Relaxed structures from a DFT study of these cases:
- cleavage on the (111) plane of Ir3Ta (Pm-3m); L12 structure
- the (111) surface of Ir3Ta (Pm-3m); L12 structure, cut between atomic planes 2.25 Å apart, with Ir and Ta outermost on both sides

They can include metastable forms, forms that only their symmetry keeps from distorting, and reference structures, such as a clean host or a free molecule. Many lattices were held, and may come from another functional. Learned potentials proposed many of the starting structures, and made any amorphous part.

A slab (21 Ir and 7 Ta atoms), relaxed in r2SCAN with the first 4 atoms held:
28
Lattice="5.5111 0 0 2.7556 4.7728 0 0 0 26" pbc="T T F"
Ta 2.756 1.591 13
Ir 5.511 1.591 13
Ir 4.133 3.977 13
Ir 6.889 3.977 13
Ta 2.756 1.591 6.34
Ir 5.511 1.621 6.312
Ir 4.16 3.962 6.312
Ir 6.863 3.962 6.312
Ta 5.511 3.182 8.424
Ir 1.386 0.8 8.508
Ir 4.126 0.8 8.508
Ir 2.756 3.173 8.508
Ir 2.756 0 10.748
Ir 1.378 2.386 10.748
Ir 4.134 2.386 10.748
Ta 0 0 10.768
Ta 5.511 3.182 15.231
Ir 1.378 0.795 15.251
Ir 4.134 0.795 15.251
Ir 2.756 3.182 15.251
Ir 2.756 0.009 17.491
Ir 1.386 2.382 17.491
Ir 4.126 2.382 17.491
Ta 0 0 17.575
Ta 2.756 1.591 19.659
Ir 5.511 1.561 19.687
Ir 4.107 3.992 19.687
Ir 6.915 3.992 19.687
